Relaxed structures from a DFT study of the reaction Si-Si + HCl → Si-Cl + H-Si of one molecule with one Si-Si bond in amorphous SiOₓ with x = 1.75 (modelled as Si40O70)

They can include metastable forms, forms that only their symmetry keeps from distorting, and reference structures, such as a clean host or a free molecule. Many lattices were held, and may come from another functional. Learned potentials proposed many of the starting structures, and made any amorphous part.

A cell of the film with the gas or its products, at a minimum along the reaction's path (1 Cl, 1 H, 70 O and 40 Si atoms), relaxed in r2SCAN+rVV10:
112
Lattice="11.7661 0.1182 -0.249 0.117 11.8672 0.2287 -0.248 0.2287 11.9931" pbc="T T T"
O 10.848 8.385 0.132
O 5.659 10.951 0.253
O 3.26 0.454 0.515
Si 9.411 7.876 0.689
O 8.158 1.344 0.9
O 0.14 5.369 0.949
O 4.622 4.272 1.035
O 4.819 8.156 0.961
Si 4.777 11.764 1.357
O 8.655 9.04 1.505
O 9.7 6.574 1.618
O 5.65 1.048 1.71
Si 7.22 0.817 2.131
Si 11.09 5.812 2.055
Si 5.457 4.744 2.313
O 5.957 6.277 2.276
O 6.761 3.819 2.473
Si 5.294 7.752 2.466
O 4.409 10.789 2.589
O 7.592 11.115 2.654
O 10.878 4.367 2.774
Si 7.881 9.539 2.838
O 6.493 8.72 3.009
O 2.006 7.188 3.419
O 11.441 8.775 3.404
O 7.519 1.613 3.51
O 4.503 4.577 3.612
Si 0.405 7.172 3.747
O 10.326 1.903 3.819
Si 7.384 3.196 3.827
Si 10.325 3.522 4.043
Si 3.437 7.755 3.964
O 8.876 9.274 4.093
Si 3.973 10.682 4.13
O 8.763 3.914 4.186
O 3.133 9.319 4.308
O 10.674 11.151 4.331
Si 10.438 9.558 4.441
O 3.02 11.905 4.571
Si 10.779 0.705 4.819
O 6.444 3.542 5.095
Si 4.906 4.068 5.108
O 5.272 10.576 5.103
O 0.578 0.923 5.256
O 0.159 6.732 5.317
O 3.879 7.004 5.334
O 4.021 2.743 5.37
Si 2.049 0.448 5.676
O 10.8 9.03 5.943
Si 11.143 4.066 6.143
O 10.025 0.697 6.278
O 0.925 4.405 6.412
Si 4.322 5.898 6.439
O 1.661 8.443 6.506
Si 0.175 7.794 6.555
Si 5.48 10.055 6.627
Si 3.218 2.158 6.67
O 10.108 5.18 6.709
O 6.543 8.83 6.68
O 1.976 11.031 6.867
O 7.944 6.541 7.085
O 11.09 2.832 7.21
O 4.068 9.499 7.23
Si 2.453 9.572 7.341
Si 2.149 4.08 7.424
O 3.091 5.411 7.384
O 5.38 6.582 7.45
O 6.023 11.322 7.467
Si 6.716 7.478 7.566
O 4.26 1.507 7.742
Si 10.14 1.594 7.657
Si 8.966 5.503 7.797
O 6.846 1.863 7.898
O -0.092 7.173 8.012
Si 5.649 0.793 8.115
O 8.224 4.142 8.309
Si 8.176 2.52 8.57
O 1.939 9.358 8.845
O 10.895 0.843 8.892
O 1.57 3.864 8.911
O 9.654 6.259 9.076
O 6.999 7.885 9.093
Si 11.076 7.06 9.26
O 5.547 0.341 9.658
O 2.293 1.674 10.194
O 8.113 2.223 10.181
O 10.901 10.366 10.156
Si 2.123 3.264 10.293
O 0.283 5.961 10.36
Si 2.405 9.412 10.379
O 3.746 8.556 10.502
O 7.136 10.078 10.548
Si 11.017 11.933 10.549
O 3.556 3.972 10.615
Si 6.963 8.459 10.6
Si 11.329 8.902 10.698
O 2.756 10.94 10.742
H 8.337 5.435 10.891
Si 6.508 11.483 11.068
Si 2.091 0.419 11.191
O 4.805 6.295 11.197
O 9.648 0.447 11.263
O 1.175 8.834 11.265
O 0.49 0.255 11.421
Si 8.149 1.074 11.351
O 1.052 3.702 11.442
O 8.225 7.794 11.393
Si 4.895 7.903 11.428
Si 3.781 5.161 11.69
Si 0.858 5.304 11.714
Cl 7.818 4.742 11.841
O 2.35 5.878 12.007

A cell of the film after the reaction (1 Cl, 1 H, 70 O and 40 Si atoms), relaxed in r2SCAN+rVV10:
112
Lattice="11.7661 0.1182 -0.249 0.117 11.8672 0.2287 -0.248 0.2287 11.9931" pbc="T T T"
O 2.796 5.613 0.172
O 10.945 8.443 0.27
O 5.626 11.02 0.35
O 5.283 4.543 0.473
O 3.26 0.509 0.557
Si 9.533 7.858 0.81
O 8.201 1.138 1.081
O 0.388 5.329 1.204
O 5.17 7.667 1.15
Si 4.725 11.781 1.473
O 9.848 6.511 1.66
O 8.768 8.953 1.702
O 5.67 0.96 1.901
Si 5.66 4.415 2.011
O 7.033 3.583 2.194
Si 11.215 5.8 2.226
Si 7.234 0.621 2.287
Si 5.465 7.39 2.715
O 4.227 10.838 2.687
O 4.416 3.653 2.755
O 5.939 5.833 2.763
O 7.52 10.91 2.834
O 10.864 4.385 2.944
Si 7.953 9.363 3.036
O 6.656 8.397 3.221
O 7.608 1.463 3.615
O 11.575 8.797 3.599
Si 7.394 3.069 3.701
O 2.139 7.077 3.687
O 10.388 1.935 3.999
Si 0.521 7.174 3.953
Si 10.261 3.55 4.202
Si 3.619 7.599 4.163
O 8.663 3.843 4.289
O 8.982 9.171 4.279
Si 3.963 10.638 4.266
Si 4.549 3.57 4.38
O 3.372 9.162 4.453
O 10.614 11.171 4.518
O 6.143 3.413 4.648
Si 10.525 9.559 4.623
H 3.897 4.774 4.869
O 2.86 11.625 4.907
Si 10.719 0.721 5.028
O 3.842 2.331 5.114
O 5.369 10.716 5.092
O 0.266 6.784 5.527
O 4.17 6.888 5.534
O 0.513 0.825 5.591
Si 1.98 0.347 6.008
O 10.936 9.088 6.134
Si 11.067 4.176 6.265
O 9.89 0.801 6.445
O 0.883 4.405 6.408
Si 3.241 2.163 6.644
Si 5.614 10.251 6.63
Si 0.327 7.865 6.74
O 1.812 8.527 6.655
O 6.66 9.01 6.732
O 10.072 5.341 6.828
Si 4.378 6.162 6.964
Cl 5.554 4.503 7.114
O 4.186 9.76 7.242
O 10.99 2.958 7.342
O 7.831 6.624 7.334
Si 2.163 4.169 7.375
O 1.928 11.052 7.365
O 6.191 11.528 7.433
O 2.95 5.614 7.481
Si 2.61 9.604 7.566
O 4.358 1.632 7.713
Si 10.094 1.696 7.819
Si 6.748 7.753 7.765
O 5.224 7.177 7.891
Si 8.975 5.656 7.981
Si 5.705 0.897 8.186
O 6.886 2 8.197
O 0.1 7.236 8.198
O 8.316 4.279 8.552
O 1.541 3.851 8.839
Si 8.216 2.674 8.852
O 10.937 0.91 8.97
O 2.378 9.067 9.059
O 9.755 6.435 9.183
O 7.226 8.267 9.2
Si 11.199 7.158 9.423
O 5.506 0.26 9.665
O 2.389 1.802 10.24
Si 2.156 3.379 10.24
O 11.063 10.461 10.315
O 3.575 4.161 10.41
O 8.124 2.46 10.485
O 0.374 6.076 10.593
Si 2.52 9.534 10.588
O 2.523 11.133 10.629
Si 11.048 12.045 10.646
O 4.617 6.622 10.763
Si 7.114 8.586 10.77
Si 11.449 8.988 10.852
O 7.281 10.197 10.88
O 3.947 9.108 11.137
Si 2.059 0.583 11.237
Si 6.475 11.576 11.167
O 9.597 0.481 11.265
Si 3.929 5.342 11.448
O 1.293 8.898 11.437
O 0.461 0.521 11.546
Si 8.124 1.139 11.47
O 1.155 3.778 11.458
O 8.315 7.796 11.536
Si 5.034 8.001 11.533
Si 1.017 5.347 11.884
